DFT results

With HSE06, we obtain for a neutral S-on-Te antisite in a sheet of Ga2TeS (32-atom cell, from the pure elements) (remark: doubtful: it includes the strain energy of another functional's geometry) a formation energy E_f of -0.58 eV.

With PBEsol, we obtain for a neutral Ca vacancy (site 3 of 3) in Ba5Sr2Ca5 in C2/m (36-atom cell, from the pure elements) a formation energy E_f of 0.88 eV.

With PET-MAD-S 1.6 (machine-learned potential), we obtain for the neutral selenium self-interstitial in Hg₆SSe₅ in Cm (vs. pure elements, 24 atoms/cell) a formation energy E_f of 0.94 eV.

With LDA, we obtain for a neutral tellurium vacancy defect (site 1 of 2) in ScInTe₂ in R3m (vs. pure elements, 28 atoms/cell) (remark: doubtful: it includes the strain energy of another functional's geometry) a formation energy E_f of 3.01 eV.